Formula	Space group	System	Functional	Remark	Result
Sn2La3BiPb2O12	R3	-	WC	doubtful: it includes the strain energy of another functional's geometry	energy of mixing from SnBi2PbO6 and SnLa2PbO6 in the R3 structure -3.444 meV/atom
Rb4KF5	#139	(100) surface, 5.9 Å film	HISS+SOC	-	ionization potential 7.40 eV
Hf2TiSe4Te2	#12	two-dimensional crystal, 1 layer	r²SCAN+D3(BJ)	-	work function 5.13 eV
Ca5Pd2	P-1	Ti substituting for Ca (4-fold site), 1 in 20	HSE06	-	substitution energy 1.57 eV
AsSeCl	#156	-	r²SCAN+D3(BJ)	-	elastic constant C33 34.23 GPa; elastic constant C44 10.96 GPa; Poisson's ratio (Hill average) 0.252
Ti2Al3	#83	(110) surface, 8.9 Å film	r²SCAN	-	surface energy 2.38 J/m²
BeHgZnTe3	Imm2	-	PBEsol	-	volume 27.8 Å³ per atom
V3W2Mo3	#71	(100) surface, 4.6 Å film	PBEsol	-	surface energy 3.65 J/m²
Ba2TlNbO6	#148	neutral V_{Ba} defect, 40-atom cell	MS0	-	computed widest gap near the Fermi level 2.305 eV; computed gap between filled and empty levels 0.000 eV
ZrSn2S6	#162	-	HSE06+D3	-	computed band gap 1.62 eV
Be2MgZnGe4N8	#6	-	SevenNet-0 (machine-learned potential)	-	formation energy -0.46 eV per atom
CaRhIrSn2	P4/nmm	(100) surface, 8.8 Å film	HSE06	-	computed band gap 0.00 eV
NaLiAl2Se4	I-4	-	PET-OMAD-S+D3(BJ) (machine-learned potential)	doubtful: it relaxed to a cell whose proportions differ from the given one's by over 8%	volume 23.2 Å³ per atom
NbCo2Ga	#225	-	r²SCAN	-	density of states within about 0.4 eV of the Fermi level 0.254 states/eV per atom; spin polarisation near the Fermi level 76.22 %; largest spin moment on one atom 1.166 μB
Mg2ZnSSe2	#36	-	PBEsol	-	computed band gap 2.36 eV
LiCdPSe4	#82	Zn_{Li} defect, 1 in 5	HSE06	-	computed widest gap near the Fermi level 2.537 eV; computed gap between filled and empty levels 0.000 eV
SrMg2InGe	#107	neutral V_{Sr} defect, 25-atom cell, from the pure elements	HSE06	doubtful: it includes the strain energy of another functional's geometry	formation energy 2.76 eV
Ir2Si	Pnma	Sn substituting for Si, 1 in 8	HSE06	-	density of states within about 0.4 eV of the Fermi level 0.327 states/eV per atom
SrCuCo2F8	#65	(100) surface, 10.2 Å film	HISS	-	ionization potential 8.47 eV
Mg5Pt6Al	#71	(001) surface, 18.7 Å film	PBEsol	-	work function 4.16 eV
Tl5Cl3Br2	#12	(010) surface, 8.8 Å film	vdW-DF2	-	computed smallest direct gap 2.841 eV
Cs2SnHg2Te4	#12	(010) surface, 9.4 Å film	HSE06	-	mean distance to the nearest neighbour 2.990 Å; distance between the film's outermost nuclei 7.870 Å; shortest distance between two atoms 2.627 Å
BaScAuSe3	#11	(010) surface, 10.2 Å film	r²SCAN+SOC	-	ionization potential 5.07 eV
Mn2PtCu	#22	-	r²SCAN	not the ground state	net magnetic moment 2.11 μB per atom